| Compound | Space group | System | Theory | ΔHf [eV per atom] | experimental value |
|---|---|---|---|---|---|
| LaAuN2 | C2/m, #12 | spin-unpolarized | r²SCAN | -0.55 | - |
| HfFe6Ge6 | Immm, #71 | - | r²SCAN | -0.16 | - |
| Sn4B2O11 | Pnc2, #30 | - | r²SCAN | -1.99 | - |
| Fe12O13 | P1, #1 | - | r²SCAN+U+rVV10 | -1.47 | - |
| InSb3Se6 | P2_1/m, #11 | - | r²SCAN+rVV10 | -0.38 | - |
| MgO | P6_3/mmc, #194 | - | HSE | -2.67 | MgO (phase not stated): formation enthalpy -3.1181 eV/atom (298 K, macrocrystalline) |
| Al3As5O12 | R3 | - | HSE | -1.77 | - |
| Pt3Pb7 | Im-3m, #229 | - | r²SCAN | -0.16 | - |
| PbHg2S2O6F8 | P-3 | - | HSE06+D3 | -1.54 | - |
| TiV4O12 | R-3 | - | r²SCAN+U | -2.46 | - |
| Hf6Zr8N19 | C2/m, #12 | - | r²SCAN | -1.76 | - |
| SnBi | R3m | - | r²SCAN+rVV10 | 0.06 | - |
| ZrMn2Fe4Sn6 | Cmmm | - | r²SCAN | -0.10 | - |
| Sc12Hf11WN24 | P-6m2 | - | r²SCAN | -2.03 | - |
| CrTe2 | P3m1 | - | r²SCAN+rVV10 | -0.33 | - |
| Cs2MgSe2 | Ibam, #72 | - | r²SCAN+rVV10 | -1.50 | - |
| TlAg3Mg8Ga4Se16 | Imm2, #44 | - | HSEsol | -0.96 | - |
| Y3CTe | Pm-3m | - | r²SCAN+rVV10 | -0.68 | - |
| La2Mo3O12 | C2/c | - | r²SCAN+U | -2.64 | formation enthalpy -4324 kJ/mol (monoclinic) |
| BaCuSi | P2_13, #198 | - | r²SCAN+rVV10 | -0.36 | - |
| Ni9Si | P-1, #2 | - | r²SCAN | -0.15 | - |
| Li4La2BeSiO8 | P-42m, #111 | - | HSE | -2.76 | - |
| Co5Ni4 | I4/mmm, #139 | - | r²SCAN | 0.00 | - |
| Li2Pt3As | R-3m, #166 | - | r²SCAN | -0.58 | - |